Computed values

Calculations on the (W_{Hf}–V_{Hf}) defect complex in m-HfO2 (M_tot = 1 μ_B at q = -1, M_tot = 0 μ_B at q = -2) with r²SCAN (remark: one charge is never the lowest (negative U); such values missed their lab check) yield an effective phonon energy at charge -1, -1/-2 configuration coordinate of 28 meV, an energy released on relaxing charge state -2 from the equilibrium geometry of charge state -1 to its own of 1.42 eV, a HR factor, q = -2, starting at the q = -1 geometry of 38, an effective phonon energy at charge -2, -1/-2 configuration coordinate of 33 meV and a free-to-bound emission linewidth at 0 K (electron capture in charge state -1) of 0.56 eV.
With HISS, we obtain for the (Mg_{Si}–Ti_{Si}) defect complex in β-Si3N4 (P63/m, No. 176) (M_tot = 1 μ_B at q = +1, M_tot = 0 μ_B at q = 0) (remark: such values missed their lab check) an effective phonon energy at charge +1, +1/0 configuration coordinate of 64 meV, an energy released on relaxing charge state 0 from the equilibrium geometry of charge state +1 to its own of 1.02 eV, a HR factor, q = 0, starting at the q = +1 geometry of 13, an effective phonon energy at charge 0, +1/0 configuration coordinate of 72 meV and a free-to-bound emission linewidth at 0 K (electron capture in charge state +1) of 0.68 eV.
With HISS, we obtain for the (Zn_{Si}–F_{i}) defect complex in c-Si (M_tot = 2 μ_B at q = +1, M_tot = 1 μ_B at q = 0) (remark: the spin is unsure; such values missed their lab check) an effective phonon energy at charge +1, +1/0 configuration coordinate of 14 meV, an energy released on relaxing charge state 0 from the equilibrium geometry of charge state +1 to its own of 0.24 eV, a HR factor, q = 0, starting at the q = +1 geometry of 15, an effective phonon energy at charge 0, +1/0 configuration coordinate of 16 meV and a free-to-bound emission linewidth at 0 K (electron capture in charge state +1) of 0.13 eV.